{"compound": "bare TiN(100) slab", "system": "reaction Ru(dmbd)(CO)3 → Ru(CO)3* + dmbd* (Ru(dmbd)(CO)3 = tricarbonyl(2,3-dimethylbutadiene)ruthenium) at a full inhibitor layer of butanethiol (bound by BuSH → C4H9S* + ½ H2; 5.6 per nm²), less one molecule per cell,, 1.78 nm² cell, gas at 10 Pa", "method": "transition-state theory on rev-vdW-DF2//r2SCAN+rVV10", "remark": "not checked against measurements; from a constrained structure, not a true saddle; its electronic state is in doubt; the inhibitors move aside, over an unknown barrier; the reference layer relaxed to a lower form; with estimated vibrations", "log10 of the rate constant from the adsorbed state in s⁻¹ at 250 °C": -37.1}